Simulation summary

CdMnS2 (Cm), +1% biaxial strain in the (100) plane, other dimensions held / SCAN (remark: doubtful) / harmonic average of the effective mass of holes over crystal directions 0.660 m₀